Computed values

Within r2SCAN+rVV10, Cs3SO4Br (P-43m) (remark: doubtful) is found to have a mh* (harmonic average over directions) of 6.750 mₑ.
Within HSE06 hybrid DFT, Ni3ZnO7 (R-3, No. 148) (-1% biaxial strain in the (0001) plane) is found to have a computed band gap of 2.7 eV.
Within HSE06 hybrid DFT, Ag4CuIn3 (P3m1, No. 156) (+1.6% biaxial strain in the (11-20) plane) is found to have a computed band gap of 0.0 eV.
Within GGA-PBEsol, Y5O (R-3m, No. 166) is found to have a ΔEf of -1.0 eV atom⁻¹.
Within r2SCAN meta-GGA, VPt4Si5 (P3m1, No. 156) (+2.4% biaxial strain in the (0001) plane, other dimensions held) is found to have a mean NN distance of 2.470 Å, a minimum first-shell distance around Pt of 2.412 Å and a longest Pt bond length in the first coordination shell of 2.898 Å.
Within MGGAC, In3GaBi4 (R-3m) is found to have a density of states within about 0.2 eV of the Fermi energy of 0.603 states/eV per atom.
Within r2SCAN meta-GGA, Na5CuN2 (I4/mmm) (at 2 GPa) is found to have a density of states within about 0.2 eV of the Fermi energy of 0.347 states/eV per atom.
Hf2MoSiC4 (P3m1, No. 156) was studied in r2SCAN meta-GGA, where its density of states within about 0.2 eV of the Fermi energy equals 0.327 states/eV per atom.
NiPtAl2 (P4/mmm, No. 123) (+4.5% shear strain between [100] and [001]) was studied in HSE06 hybrid DFT, where its density of states within about 0.2 eV of the Fermi energy equals 0.270 states/eV per atom, its avg. Fermi velocity vF equals 9.826 10⁵ m/s, its ΔE vs. the undeformed cell equals 8.901 meV/atom and its σ_shear equals 4.866 GPa.
Al2PAs (P4/mmm, No. 123) was studied in GGA-PBEsol, where its ΘD (elastic) equals 458.5 K.
Within HSE06 hybrid DFT, Bi2O2S (bismuth oxysulphide) (Pnnm, No. 58) (at 4.5 GPa) is found to have a computed band gap of 1.5 eV.
In2O3 (indium sesquioxide) (Cmc21, No. 36) (+3% biaxial strain in the (001) plane, other dimensions held) was studied in r2SCAN meta-GGA (remark: doubtful), where its mh* (harmonic average over directions) equals 2.959 mₑ.
Within MACE-MPA-0 (machine-learned potential), SnGe4Se5 (C2/m) is found to have a ΔEf of -0.3 eV atom⁻¹.
Ag7Cu (R-3m, No. 166) (-3% biaxial strain in the (0001) plane) was studied in GGA-PBEsol, where its density of states within about 0.2 eV of the Fermi energy equals 0.259 states/eV per atom and its average in-plane stress (tensile positive) equals -7.645 GPa.
Within r2SCAN meta-GGA, Cu2AlBS4 (C2, No. 5) is found to have an energy at which optical absorption first reaches 10 per micrometre of 3.207 eV, an optical reflectance for 589 nm light of 23.10 %, a 589 nm refractive index of 2.851, an Im(ñ) at 589 nm of 0.000, a 193 nm refractive index of 2.664 and an Im(ñ) at 193 nm of 1.101.
Within WC, NbPdAg (I4mm, No. 107) (on the lattice of ZrPdAg) is found to have an avg. Fermi velocity vF of 1.645 10⁵ m/s.
RbAgC2N2 (R-3m, No. 166) was studied in GGA-PBEsol, where its ΔEf equals 0.1 eV atom⁻¹.
Within r2SCAN meta-GGA, PdCo3SiGe3 (Cm, No. 8) is found to have a ΔEf of -0.1 eV atom⁻¹.
Within sX-LDA, In2SbAs (P-6m2, No. 187) is found to have a density of states within about 0.4 eV of the Fermi energy of 0.395 states/eV per atom.
Within PET-OMAD-S (machine-learned potential), Ta3Mo5 (P4/mmm, No. 123) is found to have a bulk modulus B of 230 GPa.
Within HSE06 hybrid DFT, Y4Pd2ZnGa (R-3m, No. 166) is found to have a ΔEf of -0.8 eV atom⁻¹.
Within GGA-PBEsol, KSrP (P4/nmm, No. 129) is found to have a lowest zone-center optical phonon frequency (negative if imaginary) of 14.65 cm⁻¹, an energy at which optical absorption first reaches 10 per micrometre of 2.009 eV, an optical reflectance for 589 nm light of 29.28 %, a 589 nm refractive index of 3.249, an Im(ñ) at 589 nm of 0.568 and a 193 nm refractive index of 0.893.
Within r2SCAN meta-GGA, Ba3ZnAs2O (P4/mmm, No. 123) is found to have a mh* (harmonic average over directions) of 0.340 mₑ and a median optical excitation energy of 4.283 eV.
Within MACE-MPA-0 (machine-learned potential), RbIrAsO6 (P312, No. 149) is found to have a lowest zone-center optical phonon frequency (negative if imaginary) of 58.62 cm⁻¹.